First-principles data

[r²SCAN+rVV10] K2HgZn2GeTe6 in No. 15: density = 5.14 g/cm³, energy above competing phases = 29 meV/atom, cohesive energy = 2.66 eV/atom